{"compound": "gas-phase dissociative ionization e⁻ + La(iPrCp)2 → La(iPrCp)⁺ (rearranged) + iPrCp + 2 e⁻", "method": "PBE0-D3(BJ)//ωB97X-D3(BJ)", "remark": "not checked against measurements", "thermodynamic threshold energy at 0 K [eV]": 8.72}